DFT results

Q: What does HSE06 ΔSCF on r2SCAN geometries give for a hydroxyl's O at interstitial H (charge +1) in InGaZnO4 (amorphous) (remark: a learned potential made the glass; some sites aren't minima in HSE06; some sites include a lasting rearrangement of the glass)?
A: The scatter (1σ) of the core-level O 1s binding-energy shift (over 66 sites) is 0.45 eV.

Task: estimate the LAK ΔSCF on r2SCAN geometries result for the O atom (of those within 4 Å) whose 1s level changes most at an O vacancy (charge +2) in amorphous indium gallium zinc oxide with an atomic ratio of In:Ga:Zn = 4:2:3 (remark: not checked against measurements; a learned potential made the glass; some sites aren't minima in HSE06; some sites include a lasting rearrangement of the glass).
Answer: scatter (1σ) of the core-level O 1s binding-energy shift (over 24 sites) 0.57 eV

Q: What does HSE06 ΔSCF on r2SCAN geometries give for the O atom (of those within 4 Å) whose 1s level changes most at an O vacancy holding one H (charge +1) in amorphous indium gallium zinc oxide with an atomic ratio of In:Ga:Zn = 1:2:1 (remark: not checked against measurements; a learned potential made the glass; some sites include a lasting rearrangement of the glass)?
A: The scatter (1σ) of the core-level O 1s binding-energy shift (over 24 sites) is 0.48 eV.

Q: What does LAK ΔSCF on r2SCAN geometries give for the O atom (of those within 4 Å) whose 1s level changes most at interstitial H (charge -1) in indium zinc oxide (amorphous, 1 In per 2 Zn) (remark: not checked against measurements; a learned potential made the glass; some sites may ionize in a larger cell; some sites aren't minima in HSE06; some sites include a lasting rearrangement of the glass; most sites probably have a lower form)?
A: The scatter (1σ) of the core-level O 1s binding-energy shift (over 28 sites) is 0.37 eV.